Calculated properties

BaYNO (space group Pca21), (100) surface, 3.6 Å film | DFT (r2SCAN) | surface energy: 0.81 J/m2
tetragonal MgAg2GeSe4 (space group #82), (100) facet, 5.9 Å slab | hybrid DFT (HSE06) | calculated band gap: 2.59 eV
chalcopyrite copper gallium diselenide (space group #122), substitutional Fe impurity at the Ga site (Fe_Ga), 1 out of 8 | hybrid DFT (HSE06) | calculated widest gap near the Fermi level: 1.033 eV | calculated gap between filled and empty levels: 1.033 eV | net spin moment of the cell: 5 μB | largest spin moment on one atom: 3.798 μB [measured: undoped CuGaSe2 (chalcopyrite, I-42d): band gap 1.67 eV (direct)]
monoclinic In3Al2P4As (space group #5), (100) facet, 13.6 Å slab | hybrid DFT (HSE06) | calculated band gap: 1.04 eV
trigonal HfSnS3Te (space group #156) | HSE06+D3(BJ) (remark: doubtful) | density of states within about 0.4 eV of the Fermi level: 0.164 states/eV per atom
tetragonal CaTaGe (space group #129), neutral interstitial C (C_i), supercell of 24 atoms | DFT (r2SCAN) | largest shift of a host atom: 0.079 Å
monoclinic Co3Ni4Cu (space group #10), neutral interstitial C (C_i), supercell of 32 atoms | r²SCAN+rVV10 | density of states within about 0.4 eV of the Fermi level: 0.946 states/eV per atom | spin polarisation near the Fermi level: -69.04 % | net spin moment of the cell: 30.9 μB | largest spin moment on one atom: 1.988 μB
hexagonal YTlSSe (space group #186), (11-20) facet, 10.1 Å slab | DFT (PBEsol) | ionization potential: 4.25 eV
tetragonal Al2S3 (aluminum sulfide) (space group #109), neutral Al vacancy (V_Al), in the sulfur-rich limit, using a cell of 40 atoms | DFT (r2SCAN) | formation energy: 1.99 eV
Mg14NbBi (space group P-6m2) | DFT (r2SCAN) | lattice constant a: 6.338 Å | lattice constant c: 10.21 Å
monoclinic Ta3GeSi5 (space group #5), (001) facet, 13.2 Å slab | DFT (PBEsol) | work function: 4.29 eV
tetragonal UNI (space group #129) | HSE06+D3(BJ) (remark: doubtful) | calculated band gap: 1.09 eV
monoclinic GeSi4C2 (space group #8), neutral Si vacancy (V_Si) (site 1 of 8), supercell of 42 atoms | DFT (PBEsol) | density of states within about 0.4 eV of the Fermi level: 0.191 states/eV per atom
cubic Cs2MnBr6 (space group #225) | MACE-MPA-0 (machine-learned potential) | bulk modulus: 7 GPa
orthorhombic FrCuO (space group #63), (100) facet, 15.2 Å slab | r²SCAN+D4 | surface energy: 0.30 J/m2
cubic Rh7Al (space group #225), neutral Rh vacancy (V_Rh) (next to 2 Al and 10 Rh), in the aluminum-rich limit, using a cell of 32 atoms | mBEEF (remark: doubtful: it includes the strain energy of another functional's geometry) | formation energy: 1.75 eV
CrSi2-type tantalum digermanide, (11-20) facet, 4.1 Å slab | DFT (r2SCAN) | mean distance to the nearest neighbour: 2.644 Å | distance between the film's outermost nuclei: 2.748 Å | shortest distance between two atoms: 2.572 Å
orthorhombic ScGaAl (space group #62) | DFT (PBEsol) | density of states within about 0.4 eV of the Fermi level: 0.548 states/eV per atom | shear modulus (Hill average): 53.36 GPa | Young's modulus (Hill average): 133.8 GPa | Poisson's ratio (Hill average): 0.254 | longitudinal speed of sound in a polycrystal: 6.038 km/s | transverse speed of sound in a polycrystal: 3.468 km/s
NaRaIrH6 (space group F-43m) | DFT (r2SCAN) | electron effective mass: 0.68 m_e
monoclinic Ru4Pd2Ni2Si5Ge3 (space group #8) | PET-OMat-S (machine-learned potential) | volume: 14.2 Å³/atom
YRuPdSi2 (space group I-4m2), neutral Y-on-Ru antisite, 25-atom cell, from the pure elements | DFT-LDA (remark: doubtful: it includes the strain energy of another functional's geometry) | formation energy: 0.88 eV
cubic Co2FeSi (space group #225), substitutional As impurity at the Fe site (As_Fe), 1 out of 8 | DFT (PBEsol) | density of states within about 0.4 eV of the Fermi level: 1.125 states/eV per atom | spin polarisation near the Fermi level: -66.45 % | net spin moment of the cell: 38.54 μB | largest spin moment on one atom: 2.755 μB
trigonal Ba3SrFe2O9 (space group #164), neutral O vacancy (V_O) (6-fold site), supercell of 45 atoms | MS-B86bl (remark: not the ground state; doubtful) | calculated widest gap near the Fermi level: 0.431 eV
cubic FeNi2O4 (space group #227), substitutional Mg impurity at the Ni site (Mg_Ni), doped with 25% magnesium | DFT (r2SCAN) (remark: doubtful: two programs disagree under PBEsol) | density of states within about 0.4 eV of the Fermi level: 0.350 states/eV per atom | net spin moment of the cell: 14 μB | largest spin moment on one atom: 3.960 μB